Computed values

IrMoTa2 in P4/mmm was studied in BEEF-vdW, where its mean density of states in a window of roughly ±0.2 eV centred on E_F equals 0.635 states/eV per atom and its average band velocity magnitude at E_F equals 4.586 10⁵ m/s.

CaYPt2 in P4/mmm was studied in hybrid DFT (HSE06), where its mean density of states in a window of roughly ±0.2 eV centred on E_F equals 0.412 states/eV per atom, its average band velocity magnitude at E_F equals 6.689 10⁵ m/s, its polycrystalline shear modulus in the Voigt-Reuss-Hill approximation equals 35.98 GPa, its E_Hill equals 93.86 GPa, its C11 equals 130.1 GPa and its C12 equals 60.90 GPa.

Within hybrid DFT (HSE06), AlGa2InSb4 in C2/m is found to have a mean density of states in a window of roughly ±0.2 eV centred on E_F of 0.419 states/eV per atom.

TaF4 in I4/mmm (-2% biaxial strain in the (001) plane) was studied in DFT (LDA), where its mean density of states in a window of roughly ±0.2 eV centred on E_F equals 0.518 states/eV per atom, its E(ε) − E(0) equals 14.94 meV atom⁻¹ and its direction-averaged in-plane stress σ_ip (positive for tension) equals -9.456 GPa.

Ni3S in Cmcm (on the lattice of Pd3S) was studied in BEEF-vdW, where its mean density of states in a window of roughly ±0.2 eV centred on E_F equals 1.928 states/eV per atom.

Within WC, Cu2LuMg in Fm-3m is found to have a mean density of states in a window of roughly ±0.2 eV centred on E_F of 0.679 states/eV per atom and an average band velocity magnitude at E_F of 5.370 10⁵ m/s.

Within HISS+SOC, AuLa in Cmcm is found to have a mean density of states in a window of roughly ±0.2 eV centred on E_F of 0.532 states/eV per atom and an average band velocity magnitude at E_F of 4.810 10⁵ m/s.

Within DFT-PBEsol, In2Co in P4/mmm is found to have a mean density of states in a window of roughly ±0.2 eV centred on E_F of 0.680 states/eV per atom, an average band velocity magnitude at E_F of 4.784 10⁵ m/s, a polycrystalline shear modulus in the Voigt-Reuss-Hill approximation of 53.19 GPa, an E_Hill of 136.2 GPa, a C11 of 185.9 GPa and a C12 of 41.00 GPa.

Within hybrid DFT (HSE06), V2AuCu in P4/mmm is found to have a mean density of states in a window of roughly ±0.2 eV centred on E_F of 0.702 states/eV per atom and an average band velocity magnitude at E_F of 3.953 10⁵ m/s.

Within DFT-PBEsol, Ti3O in R-3c is found to have a mean density of states in a window of roughly ±0.2 eV centred on E_F of 0.559 states/eV per atom.

Within optB86b-vdW, PtTe2 in Pnnm is found to have a mean density of states in a window of roughly ±0.2 eV centred on E_F of 0.642 states/eV per atom.

TaYAs in I4/mmm was studied in DFT (LDA), where its mean density of states in a window of roughly ±0.2 eV centred on E_F equals 0.657 states/eV per atom.